Computed values

Crystal, Space group, Theory, Remark, Result
cubic MgLa3O, "Pm-3m, no. 221", "phonons alone in r2SCAN, at 300 K", -, "electron mean free path λ at 300 K (r2SCAN, with any SOC correction) 5.4 nm; ρph(300 K) 26.01 μΩ-cm"
cubic PdAsSe, "P2_13, no. 198", "phonons alone in r2SCAN, at 300 K", -, "electron mean free path λ at 300 K (r2SCAN, with any SOC correction) 5.7 nm; ρph(300 K) from r2SCAN with any SOC correction 38.15 μΩ-cm"
La2PbSi2, Cmmm, "the Boltzmann equation for a metal (on r2SCAN's electron-phonon coupling, with PBEsol's spin-orbit correction)", -, "electron mean free path λ at 300 K (r2SCAN, with any SOC correction) 4.4 nm; ρph(300 K) 52.85 μΩ-cm; line resistivity at 8 nm linewidth and 300 K (square cross-section, r2SCAN with any spin-orbit coupling correction) 41.5 μΩ-cm; electron transport relaxation time τtr at 300 K (Drude model, r2SCAN, incl. any SOC correction) 7.8 fs; maximum-to-minimum directional resistivity ratio from r2SCAN with any spin-orbit coupling correction 2.87; minimum over directions of the phonon-limited resistivity ρ at 300 K (r2SCAN, with SOC correction if any) 32.79 μΩ-cm"
tetragonal Zn2Ni5Ta, "I4/mmm, no. 139", "the Boltzmann equation for a metal (on r2SCAN's electron-phonon coupling, with PBEsol's spin-orbit correction)", -, "electron mean free path λ at 300 K (r2SCAN, with any SOC correction) 11.7 nm; ρph(300 K) from r2SCAN with any SOC correction 20.65 μΩ-cm; line resistivity at 8 nm linewidth and 300 K (square cross-section, r2SCAN with any spin-orbit coupling correction) 27.1 μΩ-cm; electron transport relaxation time τtr at 300 K (Drude model, r2SCAN, incl. any SOC correction) 25.2 fs; ratio of the largest to the smallest principal resistivity 1.80; phonon-limited resistivity along the most conductive direction at 300 K 17.59 μΩ-cm"
tetragonal InPd5As, "P4/mmm, no. 123", "phonons alone in r2SCAN, at 300 K", -, "electron mean free path λ at 300 K (r2SCAN, with any SOC correction) 28.7 nm; ρph(300 K) 12.76 μΩ-cm"
1T-TiTe2, P-3m1, "the Boltzmann equation for a metal (on r2SCAN's electron-phonon coupling, with PBEsol's spin-orbit correction)", relaxed again to a volume 9% larger than its try's, "electron mean free path λ at 300 K (r2SCAN, with any SOC correction) 3.9 nm; ρph(300 K) from r2SCAN with any SOC correction 96.77 μΩ-cm"
D019 Ti3In, P63/mmc, "phonons alone in r2SCAN, at 300 K", -, "electron mean free path λ at 300 K (r2SCAN, with any SOC correction) 4.1 nm; ρph(300 K) from r2SCAN with any SOC correction 72.29 μΩ-cm"
hexagonal AlTa2TiC2, "P6_3/mmc, no. 194", "the Boltzmann equation for a metal (on r2SCAN's electron-phonon coupling, with PBEsol's spin-orbit correction)", -, "electron mean free path λ at 300 K (r2SCAN, with any SOC correction) 10.6 nm; ρph(300 K) 20.21 μΩ-cm; line resistivity at 8 nm linewidth and 300 K (square cross-section, r2SCAN with any spin-orbit coupling correction) 28.0 μΩ-cm; electron transport relaxation time τtr at 300 K (Drude model, r2SCAN, incl. any SOC correction) 17.3 fs; maximum-to-minimum directional resistivity ratio from r2SCAN with any spin-orbit coupling correction 3.67; minimum over directions of the phonon-limited resistivity ρ at 300 K (r2SCAN, with SOC correction if any) 15.31 μΩ-cm"
trigonal TaHfN, "P3m1, no. 156", "the Boltzmann equation for a metal (on r2SCAN's electron-phonon coupling, with PBEsol's spin-orbit correction)", -, "electron mean free path λ at 300 K (r2SCAN, with any SOC correction) 13.8 nm; ρph(300 K) 21.64 μΩ-cm; line resistivity at 8 nm linewidth and 300 K (square cross-section, r2SCAN with any spin-orbit coupling correction) 42.3 μΩ-cm; electron transport relaxation time τtr at 300 K (Drude model, r2SCAN, incl. any SOC correction) 20.1 fs; maximum-to-minimum directional resistivity ratio from r2SCAN with any spin-orbit coupling correction 1.72; minimum over directions of the phonon-limited resistivity ρ at 300 K (r2SCAN, with SOC correction if any) 15.60 μΩ-cm"
hexagonal Ti3GaN2, "P6_3/mmc, no. 194", "phonons alone in r2SCAN, at 300 K", -, "electron mean free path λ at 300 K (r2SCAN, with any SOC correction) 2.8 nm; ρph(300 K) from r2SCAN with any SOC correction 76.57 μΩ-cm"
AlB2-type HfB2, "P6/mmm, no. 191", "the Boltzmann equation for a metal (on r2SCAN's electron-phonon coupling, with PBEsol's spin-orbit correction)", -, "electron mean free path λ at 300 K (r2SCAN, with any SOC correction) 43.8 nm; ρph(300 K) from r2SCAN with any SOC correction 5.58 μΩ-cm; line resistivity at 8 nm linewidth and 300 K (square cross-section, r2SCAN with any spin-orbit coupling correction) 28.9 μΩ-cm; electron transport relaxation time τtr at 300 K (Drude model, r2SCAN, incl. any SOC correction) 41.0 fs; maximum-to-minimum directional resistivity ratio from r2SCAN with any spin-orbit coupling correction 1.19; minimum over directions of the phonon-limited resistivity ρ at 300 K (r2SCAN, with SOC correction if any) 5.28 μΩ-cm"
orthorhombic Nb2BN, "Cmcm, no. 63", "phonons alone in r2SCAN, at 300 K", -, "electron mean free path λ at 300 K (r2SCAN, with any SOC correction) 8.0 nm; ρph(300 K) from r2SCAN with any SOC correction 24.38 μΩ-cm"
orthorhombic Zr2Ge3Si, "Pmma, no. 51", "phonons alone in r2SCAN, at 300 K", -, "electron mean free path λ at 300 K (r2SCAN, with any SOC correction) 12.4 nm; ρph(300 K) from r2SCAN with any SOC correction 21.78 μΩ-cm"
tetragonal GaSc4S3, "I4/mmm, no. 139", "phonons alone in r2SCAN, at 300 K", -, "electron mean free path λ at 300 K (r2SCAN, with any SOC correction) 11.5 nm; ρph(300 K) 23.53 μΩ-cm"
orthorhombic Al3Tm2, "Fdd2, no. 43", "phonons alone in r2SCAN, at 300 K", -, "electron mean free path λ at 300 K (r2SCAN, with any SOC correction) 3.7 nm; ρph(300 K) from r2SCAN with any SOC correction 58.47 μΩ-cm"
orthorhombic MoZrGe, "Pnma, no. 62", "phonons alone in r2SCAN, at 300 K", -, "electron mean free path λ at 300 K (r2SCAN, with any SOC correction) 6.2 nm; ρph(300 K) from r2SCAN with any SOC correction 39.59 μΩ-cm"
monoclinic In2RbAs2, "C2/m, no. 12", "phonons alone in r2SCAN, at 300 K", -, "electron mean free path λ at 300 K (r2SCAN, with any SOC correction) 7.0 nm; ρph(300 K) 64.01 μΩ-cm"
orthorhombic Y3CBi, "Cmmm, no. 65", "the Boltzmann equation for a metal (on r2SCAN's electron-phonon coupling, with PBEsol's spin-orbit correction)", -, "electron mean free path λ at 300 K (r2SCAN, with any SOC correction) 4.4 nm; ρph(300 K) from r2SCAN with any SOC correction 61.65 μΩ-cm; line resistivity at 8 nm linewidth and 300 K (square cross-section, r2SCAN with any spin-orbit coupling correction) 74.7 μΩ-cm; electron transport relaxation time τtr at 300 K (Drude model, r2SCAN, incl. any SOC correction) 10.9 fs; ratio of the largest to the smallest principal resistivity 1.66; phonon-limited resistivity along the most conductive direction at 300 K 52.84 μΩ-cm"
tetragonal Lu2BC2, "I4/mmm, no. 139", "the Boltzmann equation for a metal (on r2SCAN's electron-phonon coupling, with PBEsol's spin-orbit correction)", -, "electron mean free path λ at 300 K (r2SCAN, with any SOC correction) 7.1 nm; ρph(300 K) from r2SCAN with any SOC correction 22.52 μΩ-cm; electron transport relaxation time τtr at 300 K (Drude model, r2SCAN, incl. any SOC correction) 12.8 fs; ratio of the largest to the smallest principal resistivity 3.12; phonon-limited resistivity along the most conductive direction at 300 K 12.32 μΩ-cm"
monoclinic Y3Te2S2, "C2/m, no. 12", "the Boltzmann equation for a metal (on r2SCAN's electron-phonon coupling, with PBEsol's spin-orbit correction)", -, "electron mean free path λ at 300 K (r2SCAN, with any SOC correction) 8.7 nm; ρph(300 K) from r2SCAN with any SOC correction 43.96 μΩ-cm; line resistivity at 8 nm linewidth and 300 K (square cross-section, r2SCAN with any spin-orbit coupling correction) 51.4 μΩ-cm; electron transport relaxation time τtr at 300 K (Drude model, r2SCAN, incl. any SOC correction) 13.6 fs; ratio of the largest to the smallest principal resistivity 2.27; phonon-limited resistivity along the most conductive direction at 300 K 29.88 μΩ-cm"
Ti5Si3C, P63/mcm, "phonons alone in r2SCAN, at 300 K", -, "electron mean free path λ at 300 K (r2SCAN, with any SOC correction) 2.9 nm; ρph(300 K) from r2SCAN with any SOC correction 60.80 μΩ-cm"
orthorhombic Bi3Sc4Se, "Cmmm, no. 65", "the Boltzmann equation for a metal (on r2SCAN's electron-phonon coupling, with PBEsol's spin-orbit correction)", -, "electron mean free path λ at 300 K (r2SCAN, with any SOC correction) 7.4 nm; ρph(300 K) from r2SCAN with any SOC correction 35.66 μΩ-cm; line resistivity at 8 nm linewidth and 300 K (square cross-section, r2SCAN with any spin-orbit coupling correction) 51.2 μΩ-cm; electron transport relaxation time τtr at 300 K (Drude model, r2SCAN, incl. any SOC correction) 13.6 fs; maximum-to-minimum directional resistivity ratio from r2SCAN with any spin-orbit coupling correction 1.15; minimum over directions of the phonon-limited resistivity ρ at 300 K (r2SCAN, with SOC correction if any) 33.33 μΩ-cm"
orthorhombic In2PdSr, "Cmcm, no. 63", "phonons alone in r2SCAN, at 300 K", -, "electron mean free path λ at 300 K (r2SCAN, with any SOC correction) 9.2 nm; ρph(300 K) from r2SCAN with any SOC correction 21.43 μΩ-cm"
orthorhombic AlSc3C4, "Immm, no. 71", "phonons alone in r2SCAN, at 300 K", -, "electron mean free path λ at 300 K (r2SCAN, with any SOC correction) 10.2 nm; ρph(300 K) 24.22 μΩ-cm"
YMgAg, P-62m, "phonons alone in r2SCAN, at 300 K", -, "electron mean free path λ at 300 K (r2SCAN, with any SOC correction) 5.2 nm; ρph(300 K) from r2SCAN with any SOC correction 34.20 μΩ-cm"
trigonal Ti6O2N, "P-31m, no. 162", "phonons alone in r2SCAN, at 300 K", -, "electron mean free path λ at 300 K (r2SCAN, with any SOC correction) 2.0 nm; ρph(300 K) from r2SCAN with any SOC correction 88.04 μΩ-cm"
hexagonal In3Zr10Sb3, "P-62m, no. 189", "the Boltzmann equation for a metal (on r2SCAN's electron-phonon coupling, with PBEsol's spin-orbit correction)", -, "electron mean free path λ at 300 K (r2SCAN, with any SOC correction) 4.6 nm; ρph(300 K) from r2SCAN with any SOC correction 74.18 μΩ-cm; line resistivity at 8 nm linewidth and 300 K (square cross-section, r2SCAN with any spin-orbit coupling correction) 54.4 μΩ-cm; Drude transport lifetime τtr at T = 300 K 13.2 fs; maximum-to-minimum directional resistivity ratio from r2SCAN with any spin-orbit coupling correction 2.58; minimum over directions of the phonon-limited resistivity ρ at 300 K (r2SCAN, with SOC correction if any) 43.93 μΩ-cm"
D03 W3Ta, -, "the Boltzmann equation for a metal (on r2SCAN's electron-phonon coupling, with PBEsol's spin-orbit correction)", -, "electron mean free path λ at 300 K (r2SCAN, with any SOC correction) 23.2 nm; ρph(300 K) 5.05 μΩ-cm; line resistivity at 8 nm linewidth and 300 K (square cross-section, r2SCAN with any spin-orbit coupling correction) 21.3 μΩ-cm; electron transport relaxation time τtr at 300 K (Drude model, r2SCAN, incl. any SOC correction) 22.2 fs; maximum-to-minimum directional resistivity ratio from r2SCAN with any spin-orbit coupling correction 1.00; minimum over directions of the phonon-limited resistivity ρ at 300 K (r2SCAN, with SOC correction if any) 5.05 μΩ-cm"
rock-salt YSb, -, "the Boltzmann equation for a metal (on r2SCAN's electron-phonon coupling, with PBEsol's spin-orbit correction)", -, "electron mean free path λ at 300 K (r2SCAN, with any SOC correction) 30.4 nm; ρph(300 K) from r2SCAN with any SOC correction 26.34 μΩ-cm; Drude transport lifetime τtr at T = 300 K 44.2 fs; maximum-to-minimum directional resistivity ratio from r2SCAN with any spin-orbit coupling correction 1.00; minimum over directions of the phonon-limited resistivity ρ at 300 K (r2SCAN, with SOC correction if any) 26.34 μΩ-cm"
Hf2Pd, I4/mmm, "the Boltzmann equation for a metal (on r2SCAN's electron-phonon coupling, with PBEsol's spin-orbit correction)", -, "electron mean free path λ at 300 K (r2SCAN, with any SOC correction) 7.7 nm; ρph(300 K) from r2SCAN with any SOC correction 18.07 μΩ-cm; line resistivity at 8 nm linewidth and 300 K (square cross-section, r2SCAN with any spin-orbit coupling correction) 31.3 μΩ-cm; electron transport relaxation time τtr at 300 K (Drude model, r2SCAN, incl. any SOC correction) 12.5 fs; ratio of the largest to the smallest principal resistivity 1.23; phonon-limited resistivity along the most conductive direction at 300 K 16.94 μΩ-cm"
monoclinic RuCa2Ge2, "C2/m, no. 12", "phonons alone in r2SCAN, at 300 K", -, "electron mean free path λ at 300 K (r2SCAN, with any SOC correction) 4.3 nm; ρph(300 K) 62.39 μΩ-cm"
cubic AuRhTa6, "Pm-3, no. 200", "the Boltzmann equation for a metal (on r2SCAN's electron-phonon coupling, with PBEsol's spin-orbit correction)", -, "electron mean free path λ at 300 K (r2SCAN, with any SOC correction) 2.2 nm; ρph(300 K) from r2SCAN with any SOC correction 116.55 μΩ-cm; line resistivity at 8 nm linewidth and 300 K (square cross-section, r2SCAN with any spin-orbit coupling correction) 141.4 μΩ-cm; Drude transport lifetime τtr at T = 300 K 5.87 fs; maximum-to-minimum directional resistivity ratio from r2SCAN with any spin-orbit coupling correction 1.00; minimum over directions of the phonon-limited resistivity ρ at 300 K (r2SCAN, with SOC correction if any) 116.55 μΩ-cm"